DFT results

isolated system of one neutral neon atom and one neutral magnesium atom, different orbitals for different spins, lowest state found; scalar-relativistic r²SCAN; net number of unpaired electrons at 0.9 Å: 0.00; net number of unpaired electrons at 1 Å: 0.00; net number of unpaired electrons at 1.1 Å: 0.00; net number of unpaired electrons at 1.2 Å: 0.00; net number of unpaired electrons at 1.3 Å: 0.00; net number of unpaired electrons at 1.4 Å: 0.00
amorphous In-Ga-Zn oxide (In:Ga:Zn = 1:1:4), O atom (bonded to 1 In and 3 Zn; 2.98 Å from the defect) at an O vacancy holding two H (charge 0; as two H on metals; the missing O was bonded to 1 Ga and 2 Zn; nearest metals Zn at 1.8 Å, Zn at 1.9 Å, Ga at 2.4 Å, Zn at 3.3 Å and Ga at 3.3 Å); HSE06 on r²SCAN geometries (remark: such values missed their lab check; a learned potential made the glass); ¹⁷O quadrupole coupling C_Q (eQV_zz/h): 2.07 MHz
SiH2-Si + HF2⁻ reaction in water (Si–Si cleavage, (100)-like edge of the H-capped Si10 cage), associative pathway, 3 additional explicit waters, etchant concentration 1 mol/L; B3LYP-D4/C-PCM (remark: this method missed its lab check; rough, as its top isn't a saddle; B3LYP-D4 and ωB97M-V disagree, so the saddle may be misplaced); Gibbs energy change at 25 °C on going from the structure at the foot of the ωB97M-V barrier to the one at its top: 122.6 kJ mol⁻¹
gaseous Rh(hfac), name: (hexafluoroacetylacetonato)rhodium; B2GP-PLYP-D3(BJ)//ωB97X-D3(BJ) (remark: the singlet is spin-contaminated, so the true gap may differ much; a ground state's spin is unsure); ΔE_elec(singlet − triplet): 0.14 eV
the reaction SiCl3CH3* → SiCl2CH3* + Cl* on W(110); harmonic transition-state theory on RPBE//rev-vdW-DF2; log10 kb (s⁻¹ per site, unit coverages) at 300 °C: -8.9; log₁₀ of the surface reaction probability per collision from the gas phase at 300 °C: -11.6
clean Ir(111), surface Ir atom (bonded to 9 Ir, and to B of the adsorbate; 0.1 Å above the adsorbate-free surface's top heavy atom) beside reacted BCl3 (split into BCl2 (on Ir) and Cl (on Ir)), coverage 0.98 × 10¹⁴ cm⁻²; RPBE ΔSCF on r²SCAN+rVV10 geometries (remark: its lab check passed, but had no case like this; other products may be lower); Ir 4f7/2 XPS peak position on a Fermi-referenced binding-energy scale calibrated with one measured line: 60.57 eV; Ir 4f7/2 binding energy shift relative to the substrate peak: -0.24 eV
Ni(111) with adsorbed CH2C(OH)CHCO; rev-vdW-DF2; closest C(ads)–Ni(surf) contact: 1.89 Å; closest O(ads)–Ni(surf) contact: 1.96 Å; longest carbon-carbon bond length in the adsorbate: 1.46 Å; longest C-O bond length in the adsorbate: 1.37 Å
intrinsic stacking fault on (111) in a random diamond-cubic Ge0.917Sn0.083 alloy, without solute segregation; r2SCAN (remark: this method missed its lab check); planar fault energy: 72.9 mJ/m²
dissociation of Si(OSiH3)⁻ into Si⁻ and SiH3O in the gas phase; ωB97M-V//ωB97X-D3(BJ) (remark: not checked against measurements); ΔE_diss(0 K): 4.61 eV
wurtzite aluminum nitride, Ru at the Al position, charge +1, atom: N with 3 Al at 1.91 to 1.92 Å and 1 Ru at 1.95 Å, 1.9 Å from the defect; r2SCAN; ground-state Bader charge of N: -1.92 e; N Bader charge variation ΔQ with respect to the perfect lattice: 0.48 e
H-covered diamond(001)-2×1, reaction CH3(g) + H* → CH4(g) (abstraction by a radical) at a surface C atom, lateral cell area of 1.01 nm²; rev-vdW-DF2//r²SCAN+rVV10 (remark: r2SCAN+rVV10 missed its lab check on barriers); Ea from the adsorbed state: 0.31 eV; ΔE‡ measured from the infinitely separated reactants: 0.19 eV; reverse barrier height with respect to the products in their adsorbed state: 0.47 eV; overall barrier height, largest energy difference between any state and a later, higher one, counting desorption: 0.31 eV
elementary step MoOBr2* + * → MoBr2* + O* on Mo5Si3(110) with Si termination; harmonic transition-state theory on r²SCAN+rVV10//rev-vdW-DF2 (remark: the same calculation in rev-vdW-DF2 missed its lab check on barriers; the saddle has no imaginary mode on a rigid slab; the barrier may be too low, as DFT didn't follow the whole path); log10 kf(200 °C) in s⁻¹: 10.6; log10 kf(300 °C) in s⁻¹: 11.0; log10 kf(400 °C) in s⁻¹: 11.4; log10 kb (s⁻¹ per site, unit coverages) at 300 °C: 4.0
an isolated pair of neutral Ti and I atoms, lowest electronic state found, head-on collision, by centre-of-mass energy; scalar-relativistic LDA (remark: not checked against measurements); distance of closest approach at 1 eV: 1.884 Å; distance of closest approach at 3 eV: 1.812 Å; distance of closest approach at 10 eV: 1.653 Å; distance of closest approach at 30 eV: 1.431 Å; distance of closest approach at 100 eV: 1.137 Å; distance of closest approach at 300 eV: 0.866 Å
SiBr2N(CH3)2(ads) → SiBrN(CH3)2(ads) + Br(ads) on Si-terminated tetragonal WSi2(112); harmonic transition-state theory on rev-vdW-DF2 (remark: this method missed its lab check on barriers); log10 kf(200 °C) in s⁻¹: 11.5; log10 kf(300 °C) in s⁻¹: 11.7; log10 kf(400 °C) in s⁻¹: 11.8; log10 kb (s⁻¹ per site, unit coverages) at 300 °C: 9.6
H-terminated Si(110) (one H per top-layer Si atom), reaction PH3 → PH2* + H* (opening one of the surface's Si-Si bonds), 1.25 nm² supercell, gas pressure 10 Pa; transition-state theory on r²SCAN+rVV10 (remark: this method missed its lab check on sticking probabilities); Arrhenius activation energy for reaction from the adsorbed state (250 °C): 1.84 eV; log10 of the prefactor of the reaction from the adsorbed state in s⁻¹ at 250 °C: 10.9; log10[k(250 °C)/s⁻¹] for the adsorbed precursor state reacting: -6.8; log10(k_rev/s⁻¹) at 250 °C: -1.3; log10 of the site-normalised forward rate (s⁻¹) at 250 °C, reverse step neglected: -15.3
isolated system of one neutral neon atom and one neutral scandium atom, lowest electronic state found, classical scattering, repulsive part of the potential, Ne projectile on a stationary Sc target, lab-frame energy; scalar-relativistic r²SCAN (remark: not checked against measurements); nuclear stopping cross section per target atom at a projectile energy of 145 eV: 160 eV Å²; nuclear stopping cross section per target atom at a projectile energy of 435 eV: 255 eV Å²; nuclear stopping cross section per target atom at a projectile energy of 1449 eV: 405 eV Å²; nuclear stopping cross section per target atom at a projectile energy of 4347 eV: 504 eV Å²